In the lab, Mg10Si3O14(OH)4 (superhydrous B, Pnnm) shows a bulk modulus of 153.83 GPa (Hill average of single-crystal elastic constants). We ran rev-vdW-DF2 on orthorhombic Mg10Si3O14(OH)4 (Pnn2) and found that its B_0 is 142 GPa.